Calculated properties

SrNi5 [Pnma] by r²SCAN -> average volume per atom 15.0 A^3/atom
Sr<sub>3</sub>FeSbO<sub>7</sub> [I4mm, no. 107] by r2SCAN+U -> bulk modulus B 120 GPa
ruthenium trioxide (RuO<sub>3</sub>) [Ama2, no. 40] by r2SCAN+rVV10 -> heat of formation -0.63 eV/atom
MgFeRu [Imma] by r²SCAN -> average volume per atom 15.2 A^3/atom
MoMn [Cmme, no. 67], (100)-oriented surface by r²SCAN -> workfunction 3.90 eV
V<sub>5</sub>GaSb<sub>2</sub> [I4/mcm, no. 140], (110)-oriented surface by r²SCAN -> E<sub>surf</sub> 1.52 J/m^2
MnScThO<sub>5</sub> [P-1, no. 2] by r2SCAN+U -> computed energy gap 1.80 eV
V(AsO<sub>4</sub>)F [P2<sub>1</sub>2<sub>1</sub>2<sub>1</sub>, no. 19] by r2SCAN+U+rVV10 -> heat of formation -2.00 eV/atom
BaAg2MnO6 [C2/m] by r²SCAN -> crystallographic density D<sub>x</sub> 5.53 g/cm³, signed distance to the hull of all other phases (positive above) 203 meV/atom, energy of cohesion 3.99 eV/atom
V4CrRh [P-3m1] by r²SCAN -> maximum local magnetic moment 2.52 μB, magnetic polarization J 0.01 T, magnitude of the spin polarization at the Fermi level 8 %
NaCaNi2Ti8N12 [C2/m] by r²SCAN (remark: the magnetic order is undecided) -> maximum local magnetic moment 0.75 μB, magnetic polarization J 0.06 T, magnitude of the spin polarization at the Fermi level 44 %, energy by which FM order is favored over the best competing order 0.0 meV per magnetic atom
MgCoTe<sub>3</sub> [Pmn2<sub>1</sub>, no. 31] by r2SCAN+rVV10 -> maximum local magnetic moment 1.52 μB, magnitude of the spin polarization at the Fermi level 85 %
CaCuP<sub>4</sub>O<sub>12</sub> [C2/c, no. 15] by r²SCAN -> average volume per atom 12.7 A^3/atom
rubidium metaphosphate (RbPO<sub>3</sub>) [Cmcm, no. 63] by an optimally tuned hybrid (PBE-based, with a spin-orbit correction) -> computed optimally tuned hybrid-functional separation between the lowest direct gap and the fundamental gap 0.00 eV
NaNb<sub>6</sub>Se<sub>8</sub> [P-3, no. 147] by r²SCAN -> magnetic moment 0.00 μB/atom
tellurium disulfide (TeS<sub>2</sub>) [P-3m1, no. 164] by r2SCAN+rVV10 -> crystallographic density D<sub>x</sub> 4.32 g/cm³, energy of cohesion 2.80 eV/atom
Sc4B [Cmcm] by r²SCAN -> magnetic moment 0.06 μB/atom
Li(CF<sub>4</sub>)<sub>2</sub>(PF<sub>6</sub>) [R3, no. 146] by r2SCAN+rVV10 -> average volume per atom 12.0 A^3/atom
ZnAuF3 [Pca21] by r²SCAN -> magnetic moment 0.00 μB/atom
NO2 [P21/m], (111) surface by r2SCAN+rVV10 -> E<sub>surf</sub> 0.17 J/m^2
La<sub>12</sub>Cu<sub>5</sub>AlSi<sub>3</sub>Te<sub>3</sub>S<sub>25</sub> [P1, no. 1] by HSE -> computed minimum direct band gap 2.36 eV, computed E<sub>g</sub>^SOC 2.13 eV
ScRhTe<sub>3</sub> [Cm, no. 8], treated as non-magnetic by r2SCAN+rVV10 -> crystallographic density D<sub>x</sub> 6.85 g/cm³, energy of cohesion 4.42 eV/atom, DOS at E<sub>F</sub> 0.364 per eV per atom
NbFe4Al8 [I4/mmm] by r²SCAN -> magnetic moment 0.52 μB/atom
HgThTe2 [Fm-3m] by r2SCAN+rVV10 -> crystallographic density D<sub>x</sub> 9.91 g/cm³, signed distance to the hull of all other phases (positive above) 167 meV/atom, energy of cohesion 3.89 eV/atom